DFT results

When P4Te3 (R-3m) is calculated with PET-OMAD-S (machine-learned potential), the single-crystal elastic constant C44 is 45.48 GPa, the Hill-averaged Poisson ratio is 0.328, the polycrystalline longitudinal sound velocity is 4.165 km s⁻¹, the polycrystalline shear wave velocity is 2.109 km s⁻¹ and the Debye temperature from elastic constants is 254.2 K.
We ran BEEF-vdW on NiIr7 (Fm-3m) and found that its DOS within ~0.2 eV of EF is 1.077 states/eV per atom, its spin polarisation near the Fermi level is -3.98 %, its VRH shear modulus G is 187.9 GPa, its VRH-averaged elastic modulus E is 467.9 GPa, its single-crystal elastic constant C11 is 495.1 GPa and its single-crystal elastic constant C12 is 210.7 GPa.
We ran DFT (PBEsol) on ordered In0.75Al0.25P0.5Sb0.5 (P3m1) and found that its formation energy from the elements is -0.11 eV per atom.
We ran r2SCANh on hexagonal diamond Si (P63/mmc) (+1.5% shear strain between [1-100] and [0001]) and found that its computed minimum direct energy gap is 1.825 eV, its E_strain is 0.777 meV/atom and its tangential stress is 0.826 GPa. In the lab, unstrained Si (Fd-3m) shows a smallest direct gap of 3.5 eV (approximate value).
We ran MACE-MPA-0 (machine-learned potential) on ordered Mg0.2Zn0.8S0.2Te0.8 (I-4) and found that its VRH shear modulus G is 19.59 GPa, its VRH-averaged elastic modulus E is 51.42 GPa, its single-crystal elastic constant C11 is 67.01 GPa, its single-crystal elastic constant C12 is 32.29 GPa, its single-crystal elastic constant C13 is 37.73 GPa and its single-crystal elastic constant C33 is 61.52 GPa.
When ordered ZrTiGe0.5Si0.5 (P4mm) ((001)-plane biaxial strain: +1%) is calculated with OFR2, the DOS within ~0.2 eV of EF is 0.863 states/eV per atom, the E_strain is 2.757 meV/atom and the avg. in-plane stress (+ = tension) is 2.586 GPa.
When CdNb2O6 (cadmium niobium oxide) (C2/m) is calculated with AM05+U, the computed minimum direct energy gap is 3.483 eV.
When TiNb3Co4Ni2Al2 (Cm) is calculated with SG4, the computed band gap is 0.00 eV.